Simulation summary

K8Sb2Po in #71
functional: r2SCAN+rVV10
electrons per atom (filled shells, K 3p): 6.0
band centre from the valence band top (filled shells, K 3p): -14.91 eV
electrons per atom (filled shells, Sb 5s): 1.8
band centre from the valence band top (filled shells, Sb 5s): -7.26 eV
electrons per atom (filled shells, Sb 5p): 4.8
band centre from the valence band top (filled shells, Sb 5p): -0.37 eV